{"compound": "orthorhombic intermetallic Ba2Au3Pb", "space_group": "No. 25", "method": "PET-MAD-S 1.6 (machine-learned potential)", "remark": "without LO-TO splitting", "highest-frequency Γ mode without LO–TO splitting [1/cm]": 126}
{"compound": "ScCo4Zn", "space_group": "F-43m", "system": "+4.5% uniaxial strain along [111]", "method": "DFT (PBEsol)", "remark": "without LO-TO splitting", "highest-frequency Γ mode without LO–TO splitting [1/cm]": 372}
{"compound": "orthorhombic CuSbS", "space_group": "No. 31", "method": "PET-OMat-S (machine-learned potential)", "remark": "without LO-TO splitting", "highest-frequency Γ mode without LO–TO splitting [1/cm]": 289}
{"compound": "monoclinic lanthanum scandium oxide LaScO3", "space_group": "No. 11", "method": "DFT-LDA", "remark": "without LO-TO splitting", "highest-frequency Γ mode without LO–TO splitting [1/cm]": 617}
{"compound": "Na4ZnAs2", "space_group": "R-3m", "system": "-0.8% biaxial strain in the (0001) plane", "method": "r2SCAN meta-GGA", "remark": "without LO-TO splitting", "highest-frequency Γ mode without LO–TO splitting [1/cm]": 337}
{"compound": "PbMoF6", "space_group": "R-3", "method": "DFT (PBEsol)", "remark": "without LO-TO splitting", "highest-frequency Γ mode without LO–TO splitting [1/cm]": 601}
{"compound": "orthorhombic potassium lithium titanium telluride K2Li2TiTe4", "space_group": "No. 21", "method": "DFT (PBEsol)", "remark": "without LO-TO splitting", "highest-frequency Γ mode without LO–TO splitting [1/cm]": 387}
{"compound": "tetragonal intermetallic MgPt2Al", "space_group": "No. 139", "method": "DFT (PBEsol)", "remark": "without LO-TO splitting", "highest-frequency Γ mode without LO–TO splitting [1/cm]": 351}
{"compound": "monoclinic TiPtSSe3", "space_group": "No. 6", "system": "under biaxial strain of +1.5% in the (100) plane", "method": "rVV10", "remark": "without LO-TO splitting", "highest-frequency Γ mode without LO–TO splitting [1/cm]": 389}
{"compound": "orthorhombic ordered Cs0.5Rb0.5PbI3", "space_group": "No. 31", "method": "r2SCAN meta-GGA", "remark": "without LO-TO splitting", "highest-frequency Γ mode without LO–TO splitting [1/cm]": 117}
{"compound": "tetragonal intermetallic Hf4RhIn", "space_group": "No. 123", "method": "DFT (PBEsol)", "remark": "without LO-TO splitting", "highest-frequency Γ mode without LO–TO splitting [1/cm]": 168}
{"compound": "orthorhombic manganese rhodium boride Mn2RhB2", "space_group": "No. 65", "system": "sheared by +4.5% between the [010] and [001] axes", "method": "DFT (PBEsol)", "remark": "without LO-TO splitting", "highest-frequency Γ mode without LO–TO splitting [1/cm]": 782}
{"compound": "tetragonal silver zinc gallium selenide AgZn2GaSe4", "space_group": "No. 121", "system": "+1.2% [110] uniaxial strain", "method": "DFT (PBEsol)", "remark": "without LO-TO splitting", "highest-frequency Γ mode without LO–TO splitting [1/cm]": 245}
{"compound": "orthorhombic intermetallic Ru2AgCu3", "space_group": "No. 38", "system": "at 1.5 gigapascals", "method": "DFT (PBEsol)", "remark": "without LO-TO splitting", "highest-frequency Γ mode without LO–TO splitting [1/cm]": 242}
{"compound": "monoclinic intermetallic In2Sn", "space_group": "No. 12", "method": "PET-MAD-S 1.6 (machine-learned potential)", "remark": "without LO-TO splitting", "highest-frequency Γ mode without LO–TO splitting [1/cm]": 115}
{"compound": "cubic intermetallic MgTiRuIr", "space_group": "No. 216", "system": "under biaxial strain of -1% in the (111) plane", "method": "PET-MAD-S 1.6 (machine-learned potential)", "remark": "without LO-TO splitting", "highest-frequency Γ mode without LO–TO splitting [1/cm]": 338}